Calculated properties

Q: What does HSE give for the Lu(W) defect (6-fold site) in La2O9W2 (P-1, #2) (1 out of 4)?
A: The a-axis length is 7.008 angstrom, the b is 7.559 angstrom, the unit-cell parameter c is 7.447 angstrom, the average distance from the dopant site to its 6 nearest neighbors is 2.173 angstrom and the change in cell volume per atom is 3.679 %.

Q: What does GGA-PBEsol give for a (110) slab of Au2TiZn2 (Cmcm, #63) (8.2 Å thin film)?
A: The average DOS within approximately ±0.2 eV of the Fermi level is 0.713 states/eV per atom.

Q: What does r2SCAN+D3(BJ)+SOC give for Y6Ru5Ag (Immm)?
A: The calculated band-gap energy is 0.00 eV.

Q: What does HSE give for As8Ge2PbSnZn4 (C2, #5)?
A: The cell volume per atom is 24.2 Å3/atom.

Task: estimate the HSE result for a (110) slab of half-Heusler RhSbTi (4.3 Å thin film).
Answer: ionization energy 4.59 eV

Task: estimate the HSE result for BNZr2 (Cmcm, #63).
Answer: average DOS within approximately ±0.2 eV of the Fermi level 0.246 states/eV per atom

Task: estimate the SevenNet-0 (machine-learned potential) result for a (100) slab of AsSb4Y5 (I4/mmm, #139) (4.3 Å thin film).
Answer: surface energy per unit area 0.88 J/m2

Task: estimate the HSE result for a (0001) slab of Cu3In (P6_3/mmc, #194) (10.7 Å thin film) (remark: doubtful: it includes the strain energy of another functional's geometry).
Answer: surface energy per unit area 1.01 J/m2

Q: What does LDA give for a (100) slab of AgMoZr6 (C2/m, #12) (4.7 Å thin film)?
A: The average DOS within approximately ±0.2 eV of the Fermi level is 1.216 states/eV per atom.

Q: What does GGA-PBEsol give for Zr6CoSn2 (P-62m)?
A: The average DOS within approximately ±0.4 eV of the Fermi level is 1.046 states/eV per atom.

Task: estimate the HSE12s result for the (10-10) surface of Ag5Cu (P-3m1) (12.3 Å film).
Answer: calculated band-gap energy 0.00 eV

Q: What does r2SCAN+rVV10 give for the Mn(Ti) (q = 0) defect in MnTe6Ti2 (P-3m1, #164) (supercell size: 36 atoms)?
A: The average DOS within approximately ±0.4 eV of the Fermi level is 0.432 states/eV per atom, the DOS spin polarization near EF is 40.24 %, the total spin moment per cell is 16.18 μB and the largest on-site spin moment is 3.850 μB.